{"formula": "InAl₃P₂As₂", "sg": "P-4m2", "case": "under uniaxial strain of +2% in the [110] direction, other dimensions fixed", "xc": "DD-RSH-CAM", "theoretical smallest direct gap [eV]": 2.017}
{"formula": "Pd₇Cd", "sg": "Fm-3m", "case": "under uniaxial strain of +2.4% in the [110] direction, other dimensions fixed", "xc": "r²SCAN", "min. optical phonon freq. at Γ (imag. as negative) [cm^-1]": 80.93}
{"formula": "Mo₃Al₂Cu₃", "sg": "P-4m2", "xc": "PET-OMat-S (machine-learned potential)", "remark": "without LO-TO splitting", "highest optical phonon frequency at Γ [cm^-1]": 323}
{"formula": "Pb2MgS2Se", "sg": "I4/mmm", "xc": "HSE", "theoretical smallest direct gap [eV]": 1.817}
{"formula": "MgHg4Se2Te3", "sg": "R3m", "xc": "GGA-PBEsol", "remark": "without LO-TO splitting", "highest optical phonon frequency at Γ [cm^-1]": 259}
{"formula": "YLuPAsO₈", "sg": "I-4m2", "xc": "r²SCAN", "density [g/cm³]": 5.611, "average nearest-neighbor distance [Å]": 1.724, "cell parameter a [Å]": 6.932, "c-axis lattice parameter [Å]": 6.131, "mean distance between the phosphorus site and the 4 closest atoms [Å]": 1.545}
{"formula": "B2 MnRh", "case": "biaxial ε_∥ = +2.4%, (110) plane", "xc": "AM05", "magnetic moment [μB/atom]": 2.04}
{"formula": "LaYRuPd", "sg": "F-43m", "xc": "r²SCAN", "density of electronic states g(E) within roughly 0.2 eV on either side of the Fermi level [states/eV per atom]": 0.559, "mean Fermi speed [10⁵ m/s]": 3.910, "direction-averaged ω_p [eV]": 3.589, "direction-averaged resistivity scaling figure of merit (ρ_0λ) [10⁻¹⁶ Ω m²]": 16.12}